| compound | symmetry | case | method | remark | result |
|---|---|---|---|---|---|
| Ba2SiS4 (barium thiosilicate) | Ama2 | - | HSE | - | a 10.16 Å; length of lattice vector b 10.68 Å; c 7.400 Å |
| CaCoTeO5 | C2/c | - | PET-OMat-S (machine-learned potential) | - | lowest optical phonon frequency at Γ (imaginary shown as negative) 47.67 cm-1 |
| ordered Na0.5Li0.5TaS2 | P-3m1 | Vac_Li^× center, 72-atom host supercell | GGA-PBEsol | doubtful | total spin magnetic moment of the cell 0.106 μB; largest single-site spin moment (m_max) 0.003 μB |
| AgZn4(001) surface | C2/m | 11.0 Å slab | HSE12s | - | average DOS within approximately ±0.2 eV of the Fermi level 0.214 states/eV per atom |
| Ru2Rh2NiAl5 | - | film, in (110) orientation,, thickness ≈ 8 Å, Ir substituted for the outermost Ru | vdW-DF3-opt1 | - | average DOS within approximately ±0.2 eV of the Fermi level 0.456 states/eV per atom |
| Zr4PtSi(101) surface | P4/mcc | 6.2 Å slab | r²SCAN | - | average DOS within approximately ±0.2 eV of the Fermi level 1.044 states/eV per atom |
| In6AlP5Sb2 | R3m | Vac_Sb^× center (next to 1 Al and 3 In), 42-atom host supercell | r²SCAN | doubtful: the moment doesn't fit the electron count, so bands are partly filled on this k-mesh | computed HOMO-LUMO gap 0.000 eV |
| ordered Ge0.5Sn0.5Se0.5Te0.5 | Cm | - | HSE | doubtful: the result may have an error that comes from the set-up or the analysis | computed band-gap energy 0.4 eV |
| CrGaSe3 | P21/m | sheet, 1 layer | HISS | - | computed band-gap energy 1.8 eV |
| TiNbWRu | Pmmm | Vac_Ru^× center, 32 atoms per supercell, pure elements as reference | r²SCAN | - | ΔE_f 3.6 eV |
| Ti2VSi3 | Amm2 | Va_Si^× center (site 2 of 3), 36-atom host supercell | r²SCAN | - | average displacement of first-nearest-neighbor atoms away from the defect site -0.014 Å; largest displacement of a host atom 0.150 Å |
| ZrTi4Co | P4/mmm | W_Zr center, 1 out of 4 | DFT-LDA | - | average DOS within approximately ±0.4 eV of the Fermi level 1.196 states/eV per atom; total spin magnetic moment of the cell 0.005 μB; largest single-site spin moment (m_max) 0.002 μB |